Simulation summary

formula	symmetry	theory	diffusion Monte Carlo cohesive energy [eV/atom]	measured
aluminium phosphate	P21	diffusion Monte Carlo on cohesion (with LDA's fixed nodes)	5.90	-
SrBC2	C2/m	diffusion Monte Carlo on cohesion (with LDA's fixed nodes)	5.99	-
B2AsP	I-42d	diffusion Monte Carlo on cohesion (with LDA's fixed nodes)	4.93	-
boron monoxide	Pnnm	diffusion Monte Carlo on cohesion (with LDA's fixed nodes)	6.37	-
Cs9(CN)2Cl7	P31m	diffusion Monte Carlo on cohesion (with LDA's fixed nodes)	3.77	-
Sr2SbI	R-3m	diffusion Monte Carlo on cohesion (with LDA's fixed nodes)	3.41	-
LiBe3AlC2H2	P63mc	diffusion Monte Carlo on cohesion (with LDA's fixed nodes)	4.16	-
Cs2IF	P4/nmm	diffusion Monte Carlo on cohesion (with LDA's fixed nodes)	3.26	-
3C-SiC	F-43m	diffusion Monte Carlo on cohesion (with LDA's fixed nodes)	6.48	cohesive energy 1239.9 kJ/mol (3C, 298 K, enthalpy of atomisation from thermochemical data)
lithium hexafluoroantimonate	R-3	diffusion Monte Carlo on cohesion (with LDA's fixed nodes)	4.03	-
MgB2C2	Pnnm	diffusion Monte Carlo on cohesion (with LDA's fixed nodes)	5.94	-
B2S2O9	C2	diffusion Monte Carlo on cohesion (with LDA's fixed nodes)	5.01	-
naphthalene (C10H8)	-	diffusion Monte Carlo on cohesion (with LDA's fixed nodes)	5.30	-
SiB2CS2	P3m1	diffusion Monte Carlo on cohesion (with LDA's fixed nodes)	5.50	-
aluminum monoxycarbide	R-3m	diffusion Monte Carlo on cohesion (with LDA's fixed nodes)	5.84	-
cesium selenide	P42/mnm	diffusion Monte Carlo on cohesion (with LDA's fixed nodes)	2.52	Cs2Se (phase not stated): cohesive energy 2.85 eV per atom (heats of formation)
Ca(BrO3)2	Fdd2	diffusion Monte Carlo on cohesion (with LDA's fixed nodes)	2.94	-
c-boron arsenide	-	diffusion Monte Carlo on cohesion (with LDA's fixed nodes)	4.64	-
MgBe7S8	C2	diffusion Monte Carlo on cohesion (with LDA's fixed nodes)	4.33	-
SbO(AsO4)	C2/c	diffusion Monte Carlo on cohesion (with LDA's fixed nodes)	4.30	-
CaC2-II	C2/c	diffusion Monte Carlo on cohesion (with LDA's fixed nodes)	5.88	-
calcium fluoride	P42/mnm	diffusion Monte Carlo on cohesion (with LDA's fixed nodes)	5.38	CaF2 (Fm-3m): cohesive energy 374 kcal/mol
Al3BC3	Pnma	diffusion Monte Carlo on cohesion (with LDA's fixed nodes)	5.87	-
AlB3C3	R-3c	diffusion Monte Carlo on cohesion (with LDA's fixed nodes)	6.36	-
SiPN3	Cc	diffusion Monte Carlo on cohesion (with LDA's fixed nodes)	5.31	-
KClF6	R-3	diffusion Monte Carlo on cohesion (with LDA's fixed nodes)	1.93	-
Bi3O2SeSCl	I4mm	diffusion Monte Carlo on cohesion (with LDA's fixed nodes)	3.34	-
LiYTeSe	R3m	diffusion Monte Carlo on cohesion (with LDA's fixed nodes)	4.52	-
AlSi2C2N	Cmc21	diffusion Monte Carlo on cohesion (with LDA's fixed nodes)	6.22	-
α-boron suboxide	-	diffusion Monte Carlo on cohesion (with LDA's fixed nodes)	6.31	-
LiSbN2	R-3m	diffusion Monte Carlo on cohesion (with LDA's fixed nodes)	3.60	-
Na2TeI6	P-31c	diffusion Monte Carlo on cohesion (with LDA's fixed nodes)	2.12	-